Calculated properties

cadmium zinc sulfide (Cd$_4$ZnS$_5$) (R3m) by r²SCAN+D4 -> harmonic mean of the directional hole effective masses 0.389 m_0
AsFrNa$_2$O$_4$ (I$\bar{4}$2m) by r2SCAN (remark: doubtful) -> harmonic mean of the directional hole effective masses 1.436 m_0
Zr-Au-Ga compound ZrAuGa (F$\bar{4}$3m) by rSCAN (remark: doubtful) -> harmonic mean of the directional hole effective masses 0.891 m_0
copper zinc hafnium selenide (Cu$_2$ZnHfSe$_4$) (I$\bar{4}$2m) by r²SCAN+SOC (remark: doubtful) -> harmonic mean of the directional hole effective masses 1.979 m_0
Cu$_3$PSSe$_3$ (Cm) by r2SCAN -> harmonic mean of the directional hole effective masses 0.280 m_0
bismuth aluminum telluride (BiAlTe$_3$) (P2$_1$/m) by r2SCAN -> harmonic mean of the directional hole effective masses 0.636 m_0
BrSbZn$_2$ (P$\bar{4}$m2) by TASK -> harmonic mean of the directional hole effective masses 0.347 m_0
LuO$_5$SSbZn$_2$ (P1) by PBEsol -> harmonic mean of the directional hole effective masses 0.981 m_0, shear modulus (VRH average) 57.10 GPa, aggregate Young's modulus Y (VRH) 151.1 GPa, Poisson's ratio (Voigt–Reuss–Hill average) 0.324, speed of sound (longitudinal, polycrystalline) 5.625 km s⁻¹
As$_4$BaH$_4$Sr$_3$ (Imm2) by rev-vdW-DF2 -> harmonic mean of the directional hole effective masses 0.511 m_0
MgSe$_3$Te$_2$Zn$_4$ (Cm) by r2SCAN (remark: doubtful: two programs disagree under PBEsol) -> harmonic mean of the directional hole effective masses 0.424 m_0
cesium thorium gold selenide (Cs$_2$ThAu$_2$Se$_4$) (C2/m) by r2SCAN (remark: doubtful) -> harmonic mean of the directional hole effective masses 0.622 m_0
Cd2ZnS2Te (I-4m2) by r2SCAN -> harmonic mean of the directional hole effective masses 0.548 m_0
lithium bismuth titanium oxide (LiBiTi$_2$O$_6$) (P4mm) by LDA+U (remark: doubtful: it relaxed to a cell whose proportions differ from the given one's by over 8%) -> harmonic mean of the directional hole effective masses 0.497 m_0, elastic stiffness constant C$_{11}$ 267.3 GPa, elastic stiffness constant C$_{12}$ 58.03 GPa, elastic stiffness constant C$_{13}$ 84.99 GPa, elastic stiffness constant C$_{33}$ 64.68 GPa
Mg$_3$NbO$_8$Sb (R3m) by r²SCAN+D3(BJ) (remark: doubtful) -> harmonic mean of the directional hole effective masses 1.450 m_0
InC3O6H3 (R3m) by HLE16 (remark: doubtful) -> harmonic mean of the directional hole effective masses 1.972 m_0
Na$_2$RaS$_4$Si (I$\bar{4}$2m) by r2SCAN -> harmonic mean of the directional hole effective masses 1.354 m_0
LaO$_3$P (R3m) by MS2 -> harmonic mean of the directional hole effective masses 1.453 m_0
Ca$_2$H$_2$Se (I4/mmm) by LDA -> harmonic mean of the directional hole effective masses 0.680 m_0, shear modulus (VRH average) 34.67 GPa, aggregate Young's modulus Y (VRH) 86.45 GPa, elastic stiffness constant C$_{11}$ 141.4 GPa, elastic stiffness constant C$_{12}$ 14.11 GPa
In2ZrN2 (R-3m) by r²SCAN+rVV10 -> harmonic mean of the directional hole effective masses 0.146 m_0
francium gold copper telluride (FrAu$_2$CuTe$_2$) (C2/m) by PBEsol (remark: doubtful) -> harmonic mean of the directional hole effective masses 0.454 m_0
rubidium cadmium tin bromide (Rb$_2$CdSnBr$_6$) (R3) by PBEsol -> harmonic mean of the directional hole effective masses 0.632 m_0
BaPb$_3$S$_5$SeSr$_2$ (Cm) by r2SCAN -> harmonic mean of the directional hole effective masses 0.404 m_0, maximum zone-centre phonon frequency ω$_{max}$ of the modelled cell 232.3 cm^-1, ΔE$_{mix}$ vs. C2/m BaSr$_2$Pb$_3$S$_6$ and C2/m BaSr$_2$Pb$_3$Se$_6$ 4.072 meV atom⁻¹
magnesium cadmium oxide (Mg$_4$CdO$_5$) (I4/m) by PBEsol (remark: doubtful) -> harmonic mean of the directional hole effective masses 1.593 m_0
gallium aluminum arsenide (Ga$_2$Al$_3$As$_5$) (R3m) by rev-vdW-DF2 -> harmonic mean of the directional hole effective masses 0.162 m_0
S$_4$Se$_2$Sn$_2$Zr (P3m1) by LDA -> harmonic mean of the directional hole effective masses 0.294 m_0
magnesium cadmium oxide (MgCdO$_2$) (R3m) by PBEsol (remark: doubtful) -> harmonic mean of the directional hole effective masses 0.589 m_0
MgZn2S2Te (P3m1) by PBEsol -> harmonic mean of the directional hole effective masses 0.264 m_0, shear modulus (VRH average) 24.03 GPa, aggregate Young's modulus Y (VRH) 63.56 GPa, elastic stiffness constant C$_{11}$ 99.51 GPa, elastic stiffness constant C$_{12}$ 43.26 GPa
calcium lanthanum niobium oxide (Ca$_2$LaNbO$_6$) (R$\bar{3}$) by PBEsol -> harmonic mean of the directional hole effective masses 2.801 m_0, shear modulus (VRH average) 61.59 GPa, aggregate Young's modulus Y (VRH) 159.6 GPa, elastic stiffness constant C$_{11}$ 243.5 GPa, elastic stiffness constant C$_{12}$ 112.7 GPa
Al$_2$AsCd$_4$N$_8$P (Pm) by LDA -> harmonic mean of the directional hole effective masses 1.337 m_0, ΔE$_{mix}$ vs. Pmn21 Cd$_2$AlPN$_4$ and Pmn21 Cd$_2$AlAsN$_4$ 4.736 meV atom⁻¹
Zn4S2SeTe (Amm2) by r²SCAN+rVV10 -> harmonic mean of the directional hole effective masses 0.309 m_0
Ba$_2$BrPb$_2$SbSe$_2$ (I4/mmm) by HLE16 -> harmonic mean of the directional hole effective masses 0.558 m_0
Ag$_2$Ba$_2$S$_5$Sc$_2$Se (Cm) by r²SCAN+SOC -> harmonic mean of the directional hole effective masses 0.557 m_0